Simulation summary

brookite TiO2 [Pbca], -1.5% uniaxial strain along [010] | PBE | electron band mass 1.50 mₑ; vs experiment: unstrained TiO2 (anatase, I41/amd): electron mass = 1 m_e (approximate)
K2Ca2AsBi [P4mm] | PBEsol | electron band mass 0.19 mₑ
La₄HfZr₂O₁₂ [R3̄, rhombohedral], +1% uniaxial strain parallel to [112̄0] | PBEsol | electron band mass 1.36 mₑ
NaBS₂ [R3m, rhombohedral] | SCAN | electron band mass 0.23 mₑ
KScSn₂O₆ [Pmm2, orthorhombic] | GLLB-SC | electron band mass 0.37 mₑ
Cd₃SeTe₂ [Imm2, orthorhombic], shear strain of +1.2% between the [010] and [100] directions | PBEsol | electron band mass 0.05 mₑ
MgZn₃Cd₂O₆ [Cm, monoclinic], under biaxial strain of -2% in the (100) plane | PBE | electron band mass 0.13 mₑ
SnSi₅C₆ [P3m1, trigonal], under biaxial strain of +0.75% in the (0001) plane | PBE+D3 | electron band mass 0.41 mₑ
WSSe [P3m1, trigonal], +2.4% biaxial strain parallel to (0001), zero out-of-plane strain | PBE+D3(BJ) | electron band mass 0.42 mₑ
Cu₂PbGeS₄ [I4̄, tetragonal], under biaxial strain of +2.4% in the (001) plane | PBEsol (remark: doubtful) | electron band mass 0.38 mₑ
cubic spinel CdIn₂O₄, under biaxial strain of +2.4% in the (001) plane | PBE | electron band mass 0.14 mₑ
BaPbHf2O6 [P4/mmm] | PW91 (remark: doubtful) | electron band mass 0.84 mₑ
Sc₃Ga₂N₅ [C2/m, monoclinic], under biaxial strain of -1.5% in the (100) plane | PBEsol | electron band mass 0.35 mₑ
BaSnS₂ [P2₁/c, monoclinic], ε = +2% along [010], all other strain components zero | r2SCAN | electron band mass 0.58 mₑ
Nowotny–Juza LiZnP, under biaxial strain of -2% in the (001) plane | PBE | electron band mass 0.32 mₑ
Y₂ZrSiO₇ [Cm, monoclinic] | r2SCAN | electron band mass 0.51 mₑ
Au₂O₃ [Fdd2, orthorhombic] | PBEsol | electron band mass 0.93 mₑ
BiIn₃Se₃Te₃, free-standing 2D crystal | rSCAN | electron band mass 0.53 mₑ
BeZnSTe [Cm, monoclinic] | PBEsol (remark: doubtful) | electron band mass 0.37 mₑ
GeSiO₄ [P6₃, hexagonal] | PBEsol | electron band mass 1.24 mₑ
AgNO3 [R3m], on the lattice of KNO3 | PBE | electron band mass 0.66 mₑ
SnSe [Cmcm, orthorhombic], -1.5% uniaxial strain parallel to [100] | vdW-DF-C09 (remark: doubtful: the gap is so narrow that the bands may be inverted) | electron band mass 0.19 mₑ
CdSc₂Te₄ [I4̄, tetragonal], -3% uniaxial strain parallel to [001] | PBE | electron band mass 0.54 mₑ
YSc₂Ga₂N₅ [Imm2, orthorhombic], +1.6% uniaxial strain parallel to [001] | LDA | electron band mass 0.30 mₑ